Computed values

crystal & method & remark & thermochemical threshold energy at 0 K [eV] \\
\hline
gas-phase ion-pair formation e⁻ + Sb(NMe2) → Sb⁻ + NMe2⁺ + e⁻ & ωB97M-V//ωB97X-D3(BJ) & not checked against measurements; a ground state's spin is unsure; the ion is taken intact, though it has a lower isomer & 9.63 \\